First-principles data

At the r2SCAN meta-GGA level, tetragonal NdCrAsO [P4/nmm] shows a formation energy of -1.96 eV/atom.
According to r²SCAN+U shifted to the HSE06 gap, alluaudite-type Na2MnFe2(PO4)3 has a refractive index at long wavelengths of 2.05, an electronic permittivity of 4.19, a refractive index at 589 nm of 1.57, a birefringence at long wavelengths of 0.506, a birefringence at 589 nm of 0.316 and an onset of direct absorption at 1 per μm of 1.10 eV.